Calculated properties

PBEsol run on ReNiP (space group P-62m) finished: electronic DOS in a window of about ±0.2 eV centered on the Fermi energy = 0.545 states/eV per atom
LAK run on Ni3Au3Sn2 (space group Pm, #6) finished: electronic DOS in a window of about ±0.2 eV centered on the Fermi energy = 0.499 states/eV per atom
PBEsol run on PtIr3GeSi3 (space group Pm, #6), +1.6% uniaxial strain along [010] finished: electronic DOS in a window of about ±0.2 eV centered on the Fermi energy = 0.296 states/eV per atom, strain energy = 1.736 meV per atom, applied uniaxial stress (σ > 0 for tension) = 2.167 GPa
TPSS run on Zr2InB (space group P6_3/mmc, #194) finished: electronic DOS in a window of about ±0.2 eV centered on the Fermi energy = 0.685 states/eV per atom
PBEsol run on PbLi6Sc (space group R-3m, #166), on the lattice of NaLi6Sc finished: electronic DOS in a window of about ±0.2 eV centered on the Fermi energy = 0.876 states/eV per atom
PBE run on ordered Ru2Ge0.5Si0.5 (space group P-6m2, #187), at 6 GPa finished: electronic DOS in a window of about ±0.2 eV centered on the Fermi energy = 1.391 states/eV per atom
PBE run on Ni2InSb (space group Pmn2_1, #31), +1.5% uniaxial strain along [010] finished: electronic DOS in a window of about ±0.2 eV centered on the Fermi energy = 0.401 states/eV per atom
PBEsol run on ordered W0.5Mo0.5Si2 (space group C2/m, #12), -3% biaxial strain in the (001) plane finished: electronic DOS in a window of about ±0.2 eV centered on the Fermi energy = 0.096 states/eV per atom, strain energy = 43.01 meV per atom, mean biaxial stress (tension positive) = -17.91 GPa
GFN1-xTB (tight binding) run on NbPtSe4 (space group P2/m, #10), at 8 GPa (remark: doubtful: it relaxed to a cell whose proportions differ from the given one's by over 8%) finished: electronic DOS in a window of about ±0.2 eV centered on the Fermi energy = 1.053 states/eV per atom
PBEsol run on BaPb (space group Cmcm, #63), -0.8% biaxial strain in the (001) plane finished: electronic DOS in a window of about ±0.2 eV centered on the Fermi energy = 0.429 states/eV per atom, strain energy = 0.904 meV per atom, mean biaxial stress (tension positive) = -0.463 GPa
PBE run on ordered Si2.5Ge0.5C2 (space group Cm, #8), -0.5% uniaxial strain along [100] finished: electronic DOS in a window of about ±0.2 eV centered on the Fermi energy = 0.095 states/eV per atom, strain energy = 0.318 meV per atom, applied uniaxial stress (σ > 0 for tension) = -1.748 GPa
PBE run on Ti3MoSi3Ge (space group Pm, #6) finished: electronic DOS in a window of about ±0.2 eV centered on the Fermi energy = 0.629 states/eV per atom
PBEsol run on ordered Si0.5Ge0.125Sn0.375 (space group Cmm2, #35) finished: electronic DOS in a window of about ±0.2 eV centered on the Fermi energy = 0.040 states/eV per atom
PBE run on Sn2Al (space group I4/mmm), -1.5% uniaxial strain along [110] finished: electronic DOS in a window of about ±0.2 eV centered on the Fermi energy = 0.558 states/eV per atom, applied uniaxial stress (σ > 0 for tension) = 0.873 GPa
PBEsol run on Ta2Nb2OSe7, atomically thin sheet finished: electronic DOS in a window of about ±0.2 eV centered on the Fermi energy = 0.456 states/eV per atom
PBE+rVV10L run on AuCuIn2Sn6 (space group C2, #5) (remark: doubtful) finished: electronic DOS in a window of about ±0.2 eV centered on the Fermi energy = 0.406 states/eV per atom
PBE run on LaGeGa (space group I-4m2, #119), on the lattice of LaGeSi finished: electronic DOS in a window of about ±0.2 eV centered on the Fermi energy = 0.409 states/eV per atom
WC run on TaWTe4, atomically thin sheet, +3% biaxial strain in its plane finished: electronic DOS in a window of about ±0.2 eV centered on the Fermi energy = 0.645 states/eV per atom
PBE run on WTiC2 (space group P3m1, #156), on the lattice of WSiC2 finished: electronic DOS in a window of about ±0.2 eV centered on the Fermi energy = 0.636 states/eV per atom, Fermi velocity averaged over the Fermi surface = 3.327 10⁵ m/s
revPBE run on AgInO2 (space group P3m1, #156), at 4 GPa finished: electronic DOS in a window of about ±0.2 eV centered on the Fermi energy = 0.357 states/eV per atom, Fermi velocity averaged over the Fermi surface = 1.236 10⁵ m/s
RPBE run on Hf2ZrC2N (space group P3m1, #156), -1.2% biaxial strain in the (0001) plane finished: electronic DOS in a window of about ±0.2 eV centered on the Fermi energy = 0.167 states/eV per atom
LDA run on AgZr2 (space group I4/mmm) finished: electronic DOS in a window of about ±0.2 eV centered on the Fermi energy = 0.658 states/eV per atom
WC run on MoSiC2 (space group P-4m2, #115), +2% biaxial strain in the (001) plane finished: electronic DOS in a window of about ±0.2 eV centered on the Fermi energy = 0.659 states/eV per atom, Fermi velocity averaged over the Fermi surface = 3.975 10⁵ m/s
LDA run on InVTe4 (space group P2/m, #10), +1.5% biaxial strain in the (001) plane finished: electronic DOS in a window of about ±0.2 eV centered on the Fermi energy = 0.779 states/eV per atom, maximum site-projected spin moment = 0.001 μB, near-EF spin polarization = 3.93 %
PBE run on Ni5Zn4Ga (space group P4/m, #83), -3.6% uniaxial strain along [001], other dimensions held finished: electronic DOS in a window of about ±0.2 eV centered on the Fermi energy = 0.445 states/eV per atom, strain energy = 11.01 meV per atom, applied uniaxial stress (σ > 0 for tension) = -8.241 GPa
r²SCAN+SOC run on Ti2SeS (space group Imm2), +0.75% biaxial strain in the (100) plane (remark: doubtful) finished: electronic DOS in a window of about ±0.2 eV centered on the Fermi energy = 0.172 states/eV per atom
LDA run on Ni3AgBi (space group P-6m2, #187), on the lattice of Ni3InBi finished: electronic DOS in a window of about ±0.2 eV centered on the Fermi energy = 0.756 states/eV per atom
vdW-DF2 run on AgCuAl (space group P3m1, #156), -2.4% uniaxial strain along [0001] finished: electronic DOS in a window of about ±0.2 eV centered on the Fermi energy = 0.301 states/eV per atom, Fermi velocity averaged over the Fermi surface = 9.373 10⁵ m/s
PBE+D4 run on LaInGa (space group P-6m2), -0.75% biaxial strain in the (10-10) plane finished: electronic DOS in a window of about ±0.2 eV centered on the Fermi energy = 0.564 states/eV per atom, Fermi velocity averaged over the Fermi surface = 4.936 10⁵ m/s
PBE run on In2NAs (space group R3m, #160) finished: electronic DOS in a window of about ±0.2 eV centered on the Fermi energy = 0.196 states/eV per atom, Fermi velocity averaged over the Fermi surface = 3.624 10⁵ m/s
WC run on NaAg4Sb2 (space group R-3m, #166) finished: electronic DOS in a window of about ±0.2 eV centered on the Fermi energy = 0.285 states/eV per atom
PBE run on TaZr3Si2Ge2 (space group Pm, #6) finished: electronic DOS in a window of about ±0.2 eV centered on the Fermi energy = 0.428 states/eV per atom